| crystal | symmetry | system | functional | remark | result | lab value |
|---|---|---|---|---|---|---|
| Cd2SnO4 | Pbam | neutral O vacancy, O-rich | r²SCAN | - | formation energy 3.2 eV | - |
| rhombohedral BTO | R3m | - | r2SCAN for the defects, against the other code's G0W0 band edges | - | p-type doping limit above G0W0's valence-band top 1.14 eV; n-type doping limit below G0W0's conduction-band bottom -0.38 eV | - |
| rhombohedral platinum monoboride (PtB) | R-3m | S in an interstitial position | r²SCAN | with the framework broken | binding energy of one added S atom -1.71 eV | - |
| (114)-oriented tetragonal Ni2NbB2 surface | I4/mmm | - | r²SCAN | - | surface energy 3.0 J/m² | - |
| triclinic Hg8CoAs7P8 | P1 | - | r²SCAN | - | bulk modulus 26 GPa | - |
| (001)-oriented orthorhombic Al27Cu9As18TeSe17 surface | Pmm2 | - | r²SCAN | may be polar | surface energy 0.5 J/m² | - |
| monoclinic SbS2 | C2/m | - | DD-r2SCANH with spin-orbit coupling | - | excess of the least direct gap over the band gap by DD-r2SCANH 0.31 eV | - |
| rock-salt calcium selenide | - | - | TDDFT on the F centre (PBE0, in an embedded cluster) | - | mean energy of the F centre's absorption band by TDDFT 2.50 eV; photon energy of the lowest part of the F centre's band by TDDFT 2.50 eV; splitting of the F centre's band by TDDFT 0.00 eV | - |
| monoclinic TaCuO3 | C2/m | - | GGA-PBEsol | - | magnetic moment 0.0 μB per atom | - |
| BaSm2Mo4O16 | C2/c | - | r²SCAN | - | volume 14 Å³ per atom | - |
| rhombohedral CrCuF6 | R-3 | - | r2SCAN+U | - | largest atomic moment 2.18 μB; magnetisation 0.13 T; lead of parallel spins over the best other order -181 meV per magnetic atom | - |
| monoclinic NbTaO4 | C2/m | Fe in an interstitial position | r2SCAN, against HSE06's band edges | - | defect's donor level, below the conduction-band bottom 0.56 eV; defect's deepest level, from the nearer band edge 0.27 eV | - |
| cubic CoSc | Pm-3m | - | r²SCAN | - | calculated band gap 0.0 eV | band gap 0 eV (CsCl type, a metal, no gap) |
| KNaTe | Pnma | - | derived from HSE06, and from the study of self-trapping (r2SCAN, with the carrier's self-interaction removed), with any spin-orbit correction | - | calculated band gap, with any spin-orbit shift, less the depth of the self-trapped hole's level 1.85 eV | - |
| (011)-oriented orthorhombic AuLaCaSi3 surface | Fmmm | - | r²SCAN | - | surface energy 1.2 J/m² | - |
| tetragonal Cd5OS4 | I-4 | - | r²SCAN | - | electronic permittivity by r2SCAN 5.73 | - |